Simulation summary

| Formula | Symmetry | System | Method | Lattice constant a [Å] | Length of lattice vector b [Å] | Unit-cell edge length c [Å] | Average distance from the dopant site to its 4 nearest neighbors [Å] | Relative change in volume per atom [%] |
|---|---|---|---|---|---|---|---|---|
| monoclinic Ge<sub>3</sub>Sn | C2/m | Ga at the Ge position (next to 2 Ge and 2 Sn), 1 in 24 | PBEsol | 15.50 | 4.141 | 7.190 | 2.508 | -0.209 |